First-principles data

Compound	Symmetry	Functional	Result
InGa3O6	Cm, no. 8	DFT-r2SCAN	root-mean-square displacement of In along one axis at 298 K 0.068 Å; root-mean-square displacement of Ga along one axis at 298 K 0.078 Å; root-mean-square displacement of O along one axis at 298 K 0.085 Å
cubic perovskite SrGeO3	-	DFT-r2SCAN	root-mean-square displacement of Sr along one axis at 298 K 0.067 Å; root-mean-square displacement of Ge along one axis at 298 K 0.050 Å; root-mean-square displacement of O along one axis at 298 K 0.082 Å
GaOCl	Pmmn	r2SCAN+rVV10	root-mean-square displacement of Ga along one axis at 298 K 0.084 Å; root-mean-square displacement of O along one axis at 298 K 0.088 Å; root-mean-square displacement of Cl along one axis at 298 K 0.111 Å
monoclinic Na3VF6	-	r2SCAN+U	root-mean-square displacement of Na along one axis at 298 K 0.129 Å; root-mean-square displacement of V along one axis at 298 K 0.087 Å; root-mean-square displacement of F along one axis at 298 K 0.130 Å
YRh2Ge2	I4/mmm, no. 139	DFT-r2SCAN	root-mean-square displacement of Y along one axis at 298 K 0.084 Å; root-mean-square displacement of Rh along one axis at 298 K 0.069 Å; root-mean-square displacement of Ge along one axis at 298 K 0.071 Å
EuZnSbF	P4/nmm	DFT-r2SCAN	root-mean-square displacement of Eu along one axis at 298 K 0.111 Å; root-mean-square displacement of Zn along one axis at 298 K 0.128 Å; root-mean-square displacement of Sb along one axis at 298 K 0.108 Å; root-mean-square displacement of F along one axis at 298 K 0.116 Å
SrAuIn	Pnma, no. 62	DFT-r2SCAN	root-mean-square displacement of Sr along one axis at 298 K 0.112 Å; root-mean-square displacement of Au along one axis at 298 K 0.114 Å; root-mean-square displacement of In along one axis at 298 K 0.108 Å
CaAg2F6	P-1	r2SCAN+rVV10	root-mean-square displacement of Ag along one axis at 298 K 0.097 Å; root-mean-square displacement of Ca along one axis at 298 K 0.094 Å; root-mean-square displacement of F along one axis at 298 K 0.112 Å
Ba2Pd(AsO4)2	C2/m, no. 12	DFT-r2SCAN	root-mean-square displacement of Ba along one axis at 298 K 0.099 Å; root-mean-square displacement of Pd along one axis at 298 K 0.085 Å; root-mean-square displacement of As along one axis at 298 K 0.087 Å; root-mean-square displacement of O along one axis at 298 K 0.116 Å
PtAlCrO6	P4_2nm, no. 102	DFT-r2SCAN	root-mean-square displacement of Pt along one axis at 298 K 0.043 Å; root-mean-square displacement of Al along one axis at 298 K 0.058 Å; root-mean-square displacement of Cr along one axis at 298 K 0.052 Å; root-mean-square displacement of O along one axis at 298 K 0.064 Å
Y2IrO6	P21/c	DFT-r2SCAN	root-mean-square displacement of Y along one axis at 298 K 0.082 Å; root-mean-square displacement of Ir along one axis at 298 K 0.070 Å; root-mean-square displacement of O along one axis at 298 K 0.091 Å
β-CdUO4	-	DFT-r2SCAN	root-mean-square displacement of Cd along one axis at 298 K 0.083 Å; root-mean-square displacement of U along one axis at 298 K 0.071 Å; root-mean-square displacement of O along one axis at 298 K 0.102 Å
Pa2N3Cl	C2/m	r2SCAN+rVV10	root-mean-square displacement of Pa along one axis at 298 K 0.067 Å; root-mean-square displacement of N along one axis at 298 K 0.083 Å; root-mean-square displacement of Cl along one axis at 298 K 0.104 Å
rock-salt CaTe	-	r2SCAN+rVV10	root-mean-square displacement of Ca along one axis at 298 K 0.109 Å; root-mean-square displacement of Te along one axis at 298 K 0.100 Å
parawollastonite (CaSiO3)	-	DFT-r2SCAN	root-mean-square displacement of Ca along one axis at 298 K 0.080 Å; root-mean-square displacement of Si along one axis at 298 K 0.068 Å; root-mean-square displacement of O along one axis at 298 K 0.092 Å
Fe3AlC	R-3m, no. 166	DFT-r2SCAN	root-mean-square displacement of Fe along one axis at 298 K 0.070 Å; root-mean-square displacement of Al along one axis at 298 K 0.080 Å; root-mean-square displacement of C along one axis at 298 K 0.062 Å
CaCu2Ge2	I4/mmm, no. 139	DFT-r2SCAN	root-mean-square displacement of Ca along one axis at 298 K 0.091 Å; root-mean-square displacement of Cu along one axis at 298 K 0.104 Å; root-mean-square displacement of Ge along one axis at 298 K 0.089 Å
La6BiO12	R-3, no. 148	DFT-r2SCAN	root-mean-square displacement of La along one axis at 298 K 0.077 Å; root-mean-square displacement of Bi along one axis at 298 K 0.063 Å; root-mean-square displacement of O along one axis at 298 K 0.094 Å
Ba2HOBr	P3m1, no. 156	r2SCAN+rVV10	root-mean-square displacement of Ba along one axis at 298 K 0.105 Å; root-mean-square displacement of O along one axis at 298 K 0.119 Å; root-mean-square displacement of H along one axis at 298 K 0.173 Å; root-mean-square displacement of Br along one axis at 298 K 0.129 Å
Ca2NbMoO6	P2_1/c, no. 14	r2SCAN+U	root-mean-square displacement of Ca along one axis at 298 K 0.084 Å; root-mean-square displacement of Nb along one axis at 298 K 0.055 Å; root-mean-square displacement of Mo along one axis at 298 K 0.053 Å; root-mean-square displacement of O along one axis at 298 K 0.081 Å
TiTaAl	P63/mmc	DFT-r2SCAN	root-mean-square displacement of Ti along one axis at 298 K 0.066 Å; root-mean-square displacement of Ta along one axis at 298 K 0.057 Å; root-mean-square displacement of Al along one axis at 298 K 0.070 Å
Ca2BiVO6	Cmc2_1, no. 36	DFT-r2SCAN	root-mean-square displacement of Ca along one axis at 298 K 0.100 Å; root-mean-square displacement of Bi along one axis at 298 K 0.083 Å; root-mean-square displacement of V along one axis at 298 K 0.082 Å; root-mean-square displacement of O along one axis at 298 K 0.106 Å
BaCaAgBi	F-43m	r2SCAN+rVV10	root-mean-square displacement of Ba along one axis at 298 K 0.124 Å; root-mean-square displacement of Ca along one axis at 298 K 0.136 Å; root-mean-square displacement of Ag along one axis at 298 K 0.186 Å; root-mean-square displacement of Bi along one axis at 298 K 0.121 Å
RuIrO4	I41md	DFT-r2SCAN	root-mean-square displacement of Ru along one axis at 298 K 0.045 Å; root-mean-square displacement of Ir along one axis at 298 K 0.043 Å; root-mean-square displacement of O along one axis at 298 K 0.062 Å